Within HSE06, HfRhCuZn [F-43m] is found to have a computed band-gap energy of 0.00 eV.

Within HISS, the (11-20) face of HgZn2Se2Te [P3m1] (8.4-Å-thick slab) is found to have an EA of 3.92 eV.

Within PBEsol, AlGa3S6 [Cm] is found to have a bulk modulus B of 30 GPa.

Within PBEsol, a neutral tin antisite on the titanium site (site 3 of 3) in Ti5Ga2Sn [Fmmm] (32-atom simulation cell) is found to have a D(E) averaged from about 0.4 eV below to about 0.4 eV above EF of 1.134 states/eV per atom.

The (0 0 1) face of scheelite-type erbium orthovanadate (5.5-Å-thick slab) was studied in HISS, where its computed band-gap energy equals 5.49 eV.

Within PBEsol, a (001)-cut slab of Ca2CdO3 (roughly 10 Å in thickness, a {110} face of the cubic parent, outermost calcium substituted with magnesium) is found to have an IP of 4.57 eV.

Sulfur on the nitrogen site (site 3 of 3) in Nb2Mo3N5 [P-6m2] (substitution level 1/20) was studied in PBEsol+DMFT, where its highest long-lived on-site d-electron moment in the paramagnetic (PM) phase equals 0.103 μB and its highest instantaneous on-site magnetic moment of the d electrons equals 1.717 μB.

The (1 0 0) face of matlockite-type BaFI [P4/nmm] (11.5-Å-thick slab) was studied in HSE06@PBE, where its computed min. direct gap equals 4.514 eV.

The (1 1 0) face of MgZrPtAg [F-43m] (4.6-Å-thick slab) was studied in HSE06, where its E_vac − EF equals 4.06 eV.

Within r2SCAN, TiSi2C3 [Imm2] is found to have a V/N of 11.2 Å³/atom.

CdMg4O5 [I-4] was studied in r2SCAN, where its electron band mass equals 0.34 m₀.

Within r²SCAN-L, a (101)-cut slab of CaCoSb2 (≈8-Å-thick layer with the outermost Sb substituted by Sn, indices in the ordered crystal's lattice basis) is found to have an E_vac − EF of 3.81 eV.